[r²SCAN] tetragonal SrMgPdSi2 [I-4m2, No. 119]: volumetric mass density = 4.610 g/cm^3, average nearest-neighbor distance ⟨dNN⟩ = 2.649 angstrom, unit cell dimension a = 4.269 angstrom, c-axis lattice parameter = 10.85 angstrom, mean Pd-site bond distance (CN = 4) = 2.623 angstrom
[PBEsol] tetragonal AgSc3As2Se2 [P-4m2, No. 115]: lowest optical phonon frequency at Γ (imaginary shown as negative) = 18.23 cm^-1, average electronic part of the relative permittivity = 8.257, directionally averaged long-wavelength refractive index = 2.873
[r²SCAN] orthorhombic BeHgZnSe3 [Imm2, No. 44]: lowest optical phonon frequency at Γ (imaginary shown as negative) = 27.69 cm^-1
[PBEsol] tetragonal K2MgSnS4 [I-42m, No. 121], lattice fixed to that of K2MgGeS4: calculated direct band gap = 2.617 eV
[HSE03] BaTeSe2 [P4mm], +2% biaxial strain in the (001) plane, other dimensions held: calculated bandgap = 0.0 eV
[EAM (force field)] hexagonal Ti4CuAl5 [P-6m2, No. 187]: lowest optical phonon frequency at Γ (imaginary shown as negative) = 29.17 cm^-1
[AM05] hexagonal Ni3CuSi2 [P6/mmm, No. 191]: calculated bandgap = 0.0 eV
[PET-OMAD-S (machine-learned potential)] orthorhombic LaAg4In [Cmmm, No. 65]: enthalpy of formation = -0.2 eV atom⁻¹